Simulation summary

With DD-r²SCAN, we obtain for In_Hf in ferroelectric orthorhombic HfO2 (most favourable atomic arrangement for each defect charge) (remark: not checked against measurements) a relaxation volume (charge -1, Fermi level at the valence band top) of 3.6 Å³, a relaxation volume (charge -1, Fermi level at the conduction band bottom) of 1.7 Å³, a slope of the formation energy with tensile biaxial strain in the (001) plane (charge -1, Fermi level at the valence band top) of -59 meV/% and a slope of the formation energy with tensile strain under uniaxial stress along [100] (charge -1, Fermi level at the valence band top) of 0 meV/%.
Calculations on an O atom (neighbours Ga at 1.82 Å (which has 4 O), Ga at 1.89 Å (3 O), In at 2.06 Å (5 O); 3.01 Å from the defect) at an O vacancy (charge 0; the missing O was bonded to 2 In, 1 Ga and 1 Zn; nearest metals Ga at 1.4 Å, Zn at 1.6 Å, In at 2.5 Å, In at 2.9 Å and Ga at 3.1 Å) in amorphous InGaZnO4 of low density (5.53 g/cm³) (1 eV broadening, energy scale calibrated to ZnO's measured peak) with LAK with a full core hole on r²SCAN geometries (remark: not checked against measurements; a learned potential made the glass) yield a peak cross-section of the O K-edge absorption (the only peak) of 1.00 Mb.
Calculations on a surface Ru atom (bonded to 9 Ru, and to 2 C of the adsorbate; 0.1 Å above the adsorbate-free surface's top heavy atom; one of 2 alike) beside reacted Pt(MeCp)Me3 (split into C2H6Pt (on Ru), C6H7 (on Ru) and CH3 (on Ru)) on adsorbate-free Ru(0001) (surface concentration Γ = 0.99 nm⁻²) with RPBE ΔSCF on r²SCAN+rVV10 geometries (remark: its lab check passed, but had no case like this; other products may be lower) yield a core-level Ru 3d5/2 binding energy (from the Fermi level, calibrated to one measured line) of 279.71 eV and a core-level Ru 3d5/2 binding-energy shift (relative to the substrate's own line) of -0.29 eV.
Calculations on an In atom (bonded to 5 O at 2.03 to 2.24 Å) in a-In–Ga–Zn–O with cation ratio In:Ga:Zn = 10:1:1 (defect-free quenched configuration #2) with LAK on r²SCAN geometries (remark: such values missed their lab check, which had only other elements; a learned potential made the glass) yield a quadrupole coupling C_Q of ¹¹⁵In of -249 MHz.
With r²SCAN, we obtain for titanium atom replacing nickel at the Σ3 [1-10](112) symmetric tilt grain boundary in NiAl of CsCl type (solute swapped for a Ni atom 1.3 Å from the plane of the boundary, one per 0.80 nm² of boundary area) (remark: not checked against measurements) a segregation energy from a substitutional site in bulk NiAl (negative if bound) of -0.55 eV.
Calculations on the aqueous cleavage of the Si-H bond of Si(SiH3)3-H (a cluster model of silicon) by acid hydrolysis with H3O⁺ (direct mechanism with no adduct intermediate, 3 additional explicit waters, etchant concentration 1 mol/L) with ωB97M-V/C-PCM//B3LYP-D4 (remark: this method missed its lab check; probably too high, as the hydronium must stay beside the bond) yield a Gibbs energy of the reactant complex relative to the separated reactants (25 °C) of 45.3 kJ/mol, a Gibbs energy of the transition state relative to the separated reactants (Si-O forms, Si-H breaks and 3 H transfers, 25 °C) of 141.1 kJ/mol and a Gibbs energy of the product complex relative to the separated reactants (25 °C) of 7.5 kJ/mol.
With PBE0-D3(BJ)/SMD//B3LYP-D4, we obtain for Si–Si bond oxidation in Si(OH)3-SiH3 (Si cluster model) by aqueous ClO⁻ (3 additional explicit water molecules, 1 M etchant, single-step oxidation) (remark: this method missed its lab check; the change with temperature is unreliable) a log10 of the Eyring rate per bond in s⁻¹ (80 °C, 1 mol/L of etchant) of 5.3.
With transition-state theory on HSE06-D3(BJ)//r²SCAN+rVV10 with a ωB97M-V cluster correction, we obtain for the etch step (*N)2(*NH)SiF + H2S(g) → (*N)2SiF(SH)···*NH2 (H2S adding across the Si-N back bond (to *NH)) on (0001) face of beta-Si3N4 carrying 6.0 NH2 and 6.0 NH groups per square nanometer (in-plane cell area of 1.50 nm²) (remark: r2SCAN+rVV10 missed its lab check on barriers) a log10 of the rate of crossing the barrier in s⁻¹ (from the gas at 1 Torr, per free site, 25 °C) of -19.4, a log10 of the rate of crossing the barrier in s⁻¹ (from the gas at 1 Torr, per free site, 250 °C) of -10.4, a log10 of the rate of crossing the barrier in s⁻¹ (from the gas at 1 Torr, per free site, 600 °C) of -5.6, a log10 of the rate constant of crossing the barrier in s⁻¹ (from the adsorbed state, 25 °C) of -14.2, a log10 of the rate constant of crossing the barrier in s⁻¹ (from the adsorbed state, 250 °C) of -3.5 and a log10 of the rate constant of crossing the barrier in s⁻¹ (from the adsorbed state, 600 °C) of 2.1.
With r²SCAN, we obtain for N-vacancy defect near the interface between Si4O5N2 and Si(001) (at a depth of 0.1 Å in amorphous Si4O5N2 from interface 2, 3-fold coordinated by Si) (remark: one site in one model; the defect moves or rebonds away from this site; includes a wider rearrangement of the stack; the same calculation in HSE06 missed its lab check) an effective correlation energy U (charge 0) of -0.28 eV.
Calculations on P21/c HfO2 with 6.25% of the cations replaced by Sc, charge-balanced by O vacancies at 1.56% site concentration (Hf30Sc2O63 SQS supercell, one configuration, matched to the polar phase's (001) plane at -1% biaxial strain, own lowest-energy orientation) with GGA-PBEsol (remark: not checked against measurements) yield a shortest edge of the pseudocubic cell of 4.967 Å, a middle edge of the pseudocubic cell of 5.169 Å and a longest edge of the pseudocubic cell of 5.302 Å.
Calculations on SiH adsorbed on Si-terminated C54 TiSi2(111) with 17.6 × 10¹⁴ atoms/cm² of predeposited Si (A = 1.36 nm²) with r²SCAN+rVV10//rev-vdW-DF2 (remark: the same calculation in rev-vdW-DF2 missed its lab check on clean surfaces; the surface itself rearranges; the layer rearranges into a lower form than its reference; an adsorbed state may be short-lived; the layer has a lower arrangement that the search missed; the search may have missed a lower arrangement of the layer) yield a formation energy (against SiH4(g) and H2(g)) of -0.20 eV and a change in adsorption energy from the clean surface (positive if weaker) of -0.14 eV.
With r²SCAN with spin–orbit coupling + Boltzmann transport with a constant mean free path, we obtain for Pd2Zn in Pnma (r2SCAN structure, axes b < a < c) (remark: the same calculation in r2SCAN missed its lab check) an apparent carrier density from the size of the mean Hall coefficient at 295 K of 3.34 ×10²² cm⁻³ and a Hall mobility at 295 K per nm of mean free path of 1.08 cm²/(V s).
With rev-vdW-DF2, we obtain for substrate-free 1L 2H-MoTe2 with one W adatom (remark: the same atoms are lower as another defect; not checked against measurements) a binding energy of the free neutral atom to the sheet (positive if bound) of 1.76 eV.
Calculations on the reaction Ru(chd)(CO)3 → C9H7O3Ru* + H* (by C-H scission; Ru(chd)(CO)3 = tricarbonyl(1,3-cyclohexadiene)ruthenium) on OH-covered Cu2O(100) (5.6 bridging OH per nm²), a model for native Cu oxide (supercell area of 1.43 nm²) with r²SCAN+rVV10 yield a H-O distance at the transition state (a bond that the reaction forms) of 1.21 Å, a C-Cu distance at the transition state (a bond that the reaction forms) of 1.92 Å, a C-H distance at the transition state (a bond that the reaction breaks) of 1.59 Å and a lower bound on the transition state's imaginary frequency of 831 cm-1.
Calculations on CH2C(N)CO on Cu(111) with rev-vdW-DF2 (remark: this method missed its lab check) yield a formation energy (against CH4(g), NH3(g), H2O(g) and H2(g)) of 6.16 eV.
With harmonic transition-state theory on rev-vdW-DF2, we obtain for the reaction C2H4(a) → CH2CH(a) + H(a) on IrSi(011), Si termination, b < a < c axis convention (remark: this method missed its lab check on barriers) a log10 of the forward rate constant in s⁻¹ (200 °C) of 6.5, a log10 of the forward rate constant in s⁻¹ (300 °C) of 7.6, a log10 of the forward rate constant in s⁻¹ (400 °C) of 8.4, a log10 of the backward rate constant in s⁻¹ (300 °C, per site at unit coverages) of 8.2 and a log10 of the reaction probability per collision from the gas (300 °C) of -0.2.
With r²SCAN+rVV10, we obtain for the reaction Al-O + H2O → Al-OH + H-O of one molecule with one Al-O bond in a-Al3O3N (at one 1.79 Å bond picked as typical, with the attacked Al bonded to 2 O and 2 N, and the leaving O to 3 Al at angles of 89° and 131° to the bond, in the product) (remark: a learned potential made the glass; other bonds change too; the attacked bond doesn't fully break) a distance from the attacked Al to the leaving O of 2.05 Å, a distance from the attacked Al to the molecule's O of 1.92 Å, a distance from the molecule's O to the transferred H of 2.61 Å and a distance from the leaving O to the transferred H of 0.98 Å.
Calculations on an unsupported (100) nanosheet of 8 cation layers taken from the Pbcn polymorph of GeO2 (isostructural with α-PbO2) (hkl relative to a 4.3 Å × 5.3 Å × 4.8 Å cell, unpassivated) with r²SCAN+rVV10 (remark: the same calculation in HSE06 missed its lab check; the k-mesh can miss a band edge) yield an ionisation energy (from the bulk band edge, mean of both faces) of 9.25 eV.
With GGA-PBEsol, we obtain for the Σ29 (730)[001] symmetric tilt grain boundary in rock-salt TiN (remark: not checked against measurements) a grain boundary energy of 2.097 J/m².
With r²SCAN + Boltzmann transport, we obtain for fcc Al(111) roughened by 0.75 monolayer of its own atoms on random lattice sites (mean of 2 samples, 111 Å² surface cell) (remark: this method missed its lab check) a diffuseness 1 - p of electron scattering (share of drift momentum lost, 0 if specular) of 0.889 and an added resistivity times thickness per surface of a thick film of 8.42 μΩ cm nm.
With r²SCAN+rVV10, we obtain for the reaction O-H* + InCp → O-In* + CpH (InCp = (cyclopentadienyl)indium) on amorphous Al2O3 with 7.2 OH per nm² (1.11 nm² cell) (remark: this method missed its lab check on barriers; one patch of a glass that a learned potential made; the slab has a lower form) a transition-state energy (relative to the separated reactants) of -0.14 eV.
With RPBE//rev-vdW-DF2, we obtain for the reaction Rh(cod)(Cp)* → Rh(cyclo[CCHCHCHCH])(cod)* + H* on Rh(111) precovered with 5.1 O per nm² (1.57 nm² cell, cod: 1,5-cyclooctadiene) (remark: the barrier may be too high, as the path starts above the reactants' lowest state) an energy of the transition state less that on the clean surface, both relative to the gas of 0.25 eV.
With PBEsol + transition-state theory with r²SCAN vibrations, we obtain for the Si vacancy on Ni/Si-terminated MnP-type NiSi(010) (ideal cut) (remark: the same calculation in r2SCAN missed its lab check on pure metals' adatoms; its lowest form is 2 × Si vacancy plus Si on Ni's site plus Ni adatom; a lower form of the defect may exist; this ideal face wouldn't be stable in equilibrium) a log10 of the defect's own diffusion coefficient in cm²/s at 300 °C (across [100]) of -9.4, a log10 of the surface mass-transport diffusivity δD in cm³/s at 100 °C (across [100], stoichiometric crystal) of -34.7, a log10 of the surface mass-transport diffusivity δD in cm³/s at 300 °C (across [100], stoichiometric crystal) of -25.7 and a log10 of the surface mass-transport diffusivity δD in cm³/s at 400 °C (across [100], stoichiometric crystal) of -23.2.
Calculations on an In atom (bonded to 5 O at 2.04 to 2.16 Å) (the higher in coupling of 2 such) in amorphous ternary oxide containing indium and gallium in a mole ratio of 1 to 1 (defect-free quenched configuration #4) with LAK on r²SCAN geometries (remark: such values missed their lab check, which had only other elements; a learned potential made the glass) yield a quadrupole coupling C_Q of ¹¹⁵In of 178 MHz.
Calculations on interstitial O diffusion in Al3Ni2 in P-3m1, trigonal (highest-energy transition state of (001) in-plane migration, O with 2 Al and 1 Ni neighbors) with r²SCAN yield a shortest O-Al distance of 1.75 Å, a shortest O-Ni distance of 1.93 Å, a distance of O from the nearest ideal Al site of 1.55 Å and a length of O's hop of 1.19 Å.
Calculations on the reaction aniline → NHPh* + H* (by N-H scission) on hydroxylated m-ZrO2(-111), bridging OH coverage 4.5 nm⁻² (supercell area of 1.33 nm²) with optB88-vdW//r²SCAN+rVV10 (remark: r2SCAN+rVV10 missed its lab check on barriers) yield a transition-state energy (relative to the separated reactants) of -0.71 eV.
Calculations on Ru on Ta's site in amorphous Ta40W35Si25 (mean over sites) with r²SCAN (remark: not checked against measurements; a learned potential made the glass; only 2 sites gave a value; sites were chosen for an easy hop of the host's atom) yield a binding energy to a neighbouring Ta vacancy (positive if they attract) of -0.17 eV, a barrier to hop into a neighbouring Ta vacancy of 1.12 eV and an activation energy of the vacancy hop relative to Ta's own (barrier difference less binding) of 0.35 eV.
With r²SCAN ΔSCF on r²SCAN+rVV10 geometries, we obtain for a Cl atom (bonded to Al and 2 Ru of the surface; one of 2 alike) of reacted NbCl5 (split into Cl3Nb (on Al and Ru) and 2 × Cl (on Al and Ru)) on clean RuAl(110) slab (surface concentration Γ = 1.00 nm⁻²) (remark: not checked against measurements; other products may be lower) a core-level Cl 2p3/2 binding-energy shift (relative to Cl bonded to Nb in gaseous NbCl5, the mean over its unlike such atoms, after adding the adsorbate-free surface's work function) of -2.28 eV, an initial-state part of the Cl 2p3/2 shift (relative to Cl bonded to Nb in gaseous NbCl5, the mean over its unlike such atoms, after adding the adsorbate-free surface's work function) of 0.17 eV and a final-state (screening) part of the Cl 2p3/2 shift (relative to Cl bonded to Nb in gaseous NbCl5, the mean over its unlike such atoms, after adding the adsorbate-free surface's work function) of -2.45 eV.
With PBEsol on r²SCAN geometries, we obtain for Si on Hf's site (3.2 Å into the amorphous HfO2 from the electrode's outer plane; nearest its centre are Si at 0.0 Å, O at 1.6 Å and O at 1.6 Å) in a stack of amorphous HfO2 layer between (001)-oriented Ti3AlC electrodes (remark: atoms' shifts narrowly missed their lab check; one small model of the interface; the stack's own moments are left out) an initial-state O 1s binding-energy shift caused by the defect (one atom 1.6 Å from the defect's centre, the lower in value of 2 sorts there) of 0.43 eV, an initial-state O 1s binding-energy shift caused by the defect (one atom 1.6 Å from the defect's centre, the higher in value of 2 sorts there) of 0.66 eV, an initial-state O 1s binding-energy shift caused by the defect (one atom 1.7 Å from the defect's centre, the lower in value of 2 sorts there) of 0.70 eV, an initial-state O 1s binding-energy shift caused by the defect (one atom 1.7 Å from the defect's centre, the higher in value of 2 sorts there) of 0.78 eV, an initial-state Hf 4f binding-energy shift caused by the defect (one atom 3.0 Å from the defect's centre, the lower in value of 2 sorts there) of 0.14 eV and an initial-state Hf 4f binding-energy shift caused by the defect (one atom 3.0 Å from the defect's centre, the higher in value of 2 sorts there) of 0.26 eV.
With r²SCAN-D4//ωB97X-D3(BJ), we obtain for the gas-phase dissociative ionization e⁻ + GeF4(NMe3) → GeF3(NMe3)⁺ + F + 2 e⁻ (remark: not checked against measurements) a thermochemical threshold energy at 0 K of 11.62 eV.
With CCSD(T)//ωB97X-D3(BJ), we obtain for the gas-phase dissociation AsO2(OH) → AsO(OH) + O (remark: not checked against measurements) a bond dissociation energy at 0 K of 2.96 eV.
With HSE06 on r²SCAN geometries, we obtain for a Ga atom (bonded to 5 O; 3.33 Å from the defect) at an O vacancy holding one H (charge +1; as H on metal; the missing O was bonded to 2 In and 1 Ga; nearest metals In at 1.9 Å, In at 2.1 Å, Ga at 2.6 Å, Ga at 3.1 Å and Ga at 3.3 Å) in amorphous In-Ga oxide (In:Ga = 2:1) (remark: such values missed their lab check; a learned potential made the glass) a quadrupole coupling C_Q of ⁷¹Ga of -24.5 MHz.